{"compound": "CuPt3Al8", "space_group": "Pm-3m", "method": "DFT-PBEsol", "remark": "doubtful; without LO-TO splitting", "highest zone-center phonon frequency [cm-1]": 331}
{"compound": "CrIr3", "space_group": "Pm-3m", "method": "SevenNet-l3i5 (machine-learned potential)", "formation energy [eV/atom]": -0.26}